## Fr2TaOCl5 (space group I4mm), (100) facet, slab thickness = 10.6 Å
PBEsol results
electron affinity (EA): 4.1 eV

## MnSe2O5 (space group C2/c), (001) surface, 7.6 Å film
PBEsol results
electron affinity (EA): 3.3 eV

## GdScO3 (space group P21/m), (010) facet, slab thickness = 7.7 Å
HSE06 results
electron affinity (EA): 1.1 eV

## BaCdOS (space group P63mc), (11-20) facet, slab thickness = 10.4 Å
HSE06 results
electron affinity (EA): 2.1 eV

## Ca5MgS6 (space group C2/m), (010) facet, slab thickness = 5.9 Å
HSE06 results
electron affinity (EA): 2.0 eV

## Mg2ZnO3 (space group Ama2), (010) facet, slab thickness = 11.9 Å
HSE06 results
electron affinity (EA): 2.9 eV

## ordered Hg0.5Zn0.5S0.5Se0.5 (space group R3m), (11-20) facet, slab thickness = 8.1 Å
r2SCAN+D3(BJ) results
electron affinity (EA): 4.4 eV

## ScAgP2Se6 (space group P-31c), two-dimensional crystal, 2-layer-thick film
r2SCAN+D3(BJ)-ATM results
electron affinity (EA): 4.0 eV

## CaAg2GeS4 (space group I222), (100) surface, 13.5 Å film
PBEsol results
electron affinity (EA): 4.5 eV

## Li2MgTiO4 (space group I-4m2), (100) facet, slab thickness = 10.1 Å
HSEsol results
electron affinity (EA): 3.2 eV

## Mg4VO5 (space group I4/m), (001) facet, slab thickness = 4.2 Å
r2SCAN results
remark: not the ground state
electron affinity (EA): 1.6 eV

## BaMnAs2O8 (space group C2/m), (110) facet, slab thickness = 8.9 Å
HSE06 results
remark: not the ground state
electron affinity (EA): 4.4 eV

## AlB5N6 (space group C2), (100) surface, 4.0 Å film
HISS results
electron affinity (EA): 5.7 eV

## AgAsO3 (space group C2/m), (110) facet, slab thickness = 4.1 Å
r2SCAN results
electron affinity (EA): 4.5 eV

## CoCl3 (space group P-31m), two-dimensional crystal, number of layers: 1
r2SCAN results
electron affinity (EA): 5.3 eV

## Cs3GaF6 (space group R-3), (11-20) facet, slab thickness = 6.7 Å
r2SCAN results
electron affinity (EA): 0.9 eV

## SiP, Al_Si defect in a sheet, 1-in-32 replacement
HSEsol results
remark: doubtful
electron affinity (EA): 5.8 eV

## Rb2ReBr6 (space group Fm-3m), (110) facet, slab thickness = 11.1 Å
HSE06 results
remark: not the ground state
electron affinity (EA): 4.1 eV

## BeSnSb2, (110) surface slab, about 11 Å thick, orientation given in the ordered crystal's axes, with phosphorus in place of the outermost antimony
optB86b-vdW results
electron affinity (EA): 4.8 eV

## MgMn2O8, sheet
r2SCAN results
electron affinity (EA): 6.6 eV

## ordered Hg0.2Zn0.8S0.6Te0.4 (space group Cm), (010) facet, slab thickness = 4.1 Å
HISS results
electron affinity (EA): 3.0 eV

## Ca2AsH (space group P4/nmm), (100) facet, slab thickness = 8.7 Å
r2SCAN results
electron affinity (EA): 1.4 eV

## Si3Ge2Sn (space group I-4m2), (100) facet, 4.0 Å film with H-terminated surfaces
r2SCAN results
electron affinity (EA): 3.1 eV

## NaO4I (space group C2/c), (001) facet, slab thickness = 8.8 Å
PBEsol results
electron affinity (EA): 6.1 eV